r2SCAN predicts that the (001) facet of chalcopyrite Ga$_{2}$AsP (terminated by a half layer of Ga, with AsP beneath, from the bulk band edges) has an IP of 4.92 eV. r2SCAN predicts that a random alloy of Ba0.754Ca0.246O (space group Fm-3m) has a mean nearest-neighbour Ba–O distance of 2.74 Å and a mean nearest-neighbour Ca–O distance of 2.56 Å. r2SCAN+U gives the (011) facet of V(PO$_{4}$)F (space group P-1) (O-terminated, with F and PO beneath) a local moment on the vanadium atoms nearest the surface of 0.80 μ_B. HSE06 gives the (10-10) facet of Sr$_{5}$(PO$_{4}$)$_{3}$F (space group P6$_{3}$/m) (Sr-terminated, with O beneath, from the bulk band edges) an E$_{vac}$ − E$_{CBM}$ of -0.26 eV. DD-RSH-CAM gives a Se substitutional on P in BaAu$_{2}$P$_{4}$ (space group Fddd) (remark: further charges may be stable) a (+/0) defect level above the top of the valence band of 0.64 eV and a (+/0) defect level below the bottom of the conduction band of 0.01 eV. r2SCAN+rVV10 predicts that a disordered solid solution of Ti$_{0.238}$Zr$_{0.762}$Te$_{2}$ (space group P-3m1) has a volume of 30.0 Å3/atom. r2SCAN predicts that the (110) facet of Hf$_{3}$Zn$_{3}$N (space group Fd-3m) (Zn-terminated, with Zn (out of ZnN), 2 Hf and Hf$_{2}$Zn$_{3}$N beneath) has a WF of 4.23 eV. r2SCAN with HSE06 band edges gives a S substitutional on O in pyrite-type SnO$_{2}$ (space group Pa-3) (remark: further charges may be stable) a (4+/2+) defect level above the top of the valence band of 1.27 eV, a (4+/2+) defect level below the bottom of the conduction band of 1.30 eV, a (2+/0) defect level above the top of the valence band of 2.20 eV and a (2+/0) defect level below the bottom of the conduction band of 0.37 eV. CCSD(T) embedded in RPA+ gives Fe migration by the interstitial mechanism in AlN (wurtzite, charge +2) (remark: At the highest saddle the closed shell isn't the lowest electronic state; If the spin changes on the way, to 4 unpaired electrons, the barrier in r2SCAN could be as low as 1.30 eV; In HSE06 the form with 4 unpaired electrons is 0.10 eV lower, and its own barrier is 1.11 eV; If the spin changes on the way, to 2 unpaired electrons, the barrier in r2SCAN in the smaller cell could be as low as 1.97 eV; In earlier runs, with structures that HSE06 relaxed itself, its barrier was 3.36 eV, so r2SCAN's may not suit this or the later methods; this method missed its lab check) a hopping barrier within the (0 0 1) plane of 3.50 eV. HSE06 gives a disordered solid solution of ZnGe$_{0.25}$Sn$_{0.75}$As$_{2}$ (space group I-42d) a calculated energy band gap of 0.81 eV. r2SCAN+U gives a disordered solid solution of CaCu$_{3}$Mn$_{3}$TiO$_{12}$ (space group Im-3) a mean abs. μ$_{spin}$ in Cu spheres of 0.64 μ_B, a mean abs. μ$_{spin}$ in Mn spheres of 2.56 μ_B and a mean abs. μ$_{spin}$ in O spheres of 0.07 μ_B. HSE06 gives the (10-10) surface of 2H-AgFeO2 (space group P63/mmc) (ending in AgO2 over 2 Fe, from the bulk band edges) an IP of 6.38 eV.